DFT results

## Zr₆BiSb [Pm3̄]
HSE06 results
remark: doubtful: the cell's symmetry or starting geometry may have kept it from a lower structure
density of states N(E) averaged over approximately EF ± 0.4 eV: 1.071 states/eV per atom

## InTeS [Cmcm], (001) surface, 14.2 Å thick
PBEsol results
WF: 4.83 eV